Computed values

When Rb3OCl (space group I4/mcm) is calculated with HSE06, the calculated direct band gap is 1.86 eV, the D_calc is 3.24 g/cm^3 and the energy above the convex hull of competing phases is 19 meV/atom. When NaSr3TaO6 (space group R-3c) is calculated with r2SCANh, the formation energy is -3.05 eV/atom. We ran r2SCAN+U on CoCr(BO3)2 (space group R-3) and found that its largest site-resolved magnetic moment is 2.47 μ_B. When Cs3Ti4F16 (space group C2/m) is calculated with r2SCAN (remark: the magnetic order is undecided), the magnetic moment is 0.13 μB/atom. When FeZr2S4 (space group Cm) is calculated with r2SCAN, the magnetic moment is 0.00 μB/atom. When Mg2RhB2 (space group Immm) is calculated with r2SCAN, the formation energy is -0.25 eV/atom. When Co5Se6 (space group R-3) is calculated with r2SCAN, the formation energy is -0.26 eV/atom. When Hf3Os2IrGe3 (space group Ima2) is calculated with r2SCAN, the magnetic moment is 0.00 μB/atom. When L21 YPd2In is calculated with r2SCAN, the D_calc is 8.99 g/cm^3, the energy of cohesion is 4.55 eV/atom and the DOS(E_F) is 0.48 per eV per atom. When LaRh2P2 (space group P4/nmm) is calculated with r2SCAN, the D_calc is 7.96 g/cm^3, the energy above the convex hull of competing phases is 2 meV/atom, the energy of cohesion is 5.55 eV/atom and the DOS(E_F) is 0.50 per eV per atom. We ran r2SCAN+rVV10 on Si2H6ClF (space group Pc) and found that its D_calc is 1.38 g/cm^3, its energy above the convex hull of competing phases is 21 meV/atom and its energy of cohesion is 3.18 eV/atom. We ran r2SCAN+rVV10 on CeSnCl6 (space group P-31c) and found that its calculated electronic band gap is 0.46 eV.